Calculated properties

formula  symmetry  theory  result
Pt$_4$IrU  F-43m, cubic  r²SCAN  average QTAIM atomic volume of U 17.6 Å^3; average QTAIM atomic volume of Ir 19.5 Å^3; average QTAIM atomic volume of Pt 16.5 Å^3
CrLiRbCl$_6$  C2, monoclinic  r2SCAN+U+rVV10  VB effective density of states at room temperature 2.6e+20 cm⁻³; energy offset ΔE to the next same-spin valence band 0.03 eV; energy distance to the opposite-spin VBM 0.13 eV
Ag$_2$IrLa$_8$  C2/m, monoclinic  r²SCAN  N(E$_F$) including spin-orbit coupling 1.04 per eV per atom
In$_3$ScS$_6$  P2$_1$/m, monoclinic  r²SCAN  formation energy -1.04 eV/atom
Sr2PtCu3Ge4  P-4m2  r²SCAN  shear modulus G 34.6 GPa; Young's modulus of elasticity 91.3 GPa; transverse contraction ratio 0.32; mass density 7.54 g/cm^3; modulus of hydrostatic compression 82.9 GPa; universal anisotropy index A^U 0.33
SnRh$_5$Sc$_6$  Immm, orthorhombic  r²SCAN  lightness (L*) 66; CIE 1976 a* coordinate 12; b* (CIELAB color) 5; C* value in CIELAB color space 13
AlCa$_{11}$Sb$_9$  Iba2, orthorhombic  r2SCAN+rVV10 shifted to the HSE06 gap  long-wavelength refractive index 3.38; electronic contribution to the dielectric constant 11.4; real refractive index (589 nm) 4.65; Δn(λ → ∞) 0.235; refractive-index anisotropy at 589 nm 0.927; E$_{onset}$ (direct absorption, α = 1/μm) 1.66 eV
ZrTi3Zn8  P3m1  r²SCAN  number of electrons in occupied 4d states per Zr atom 3.7; mean energy of the filled zirconium 4d states measured from the Fermi level -1.83 eV; number of electrons in occupied 3d states per Ti atom 3.1; mean energy of the filled titanium 3d states measured from the Fermi level -1.27 eV; number of electrons in occupied 3d states per Zn atom 9.9; mean energy of the filled zinc 3d states measured from the Fermi level -7.50 eV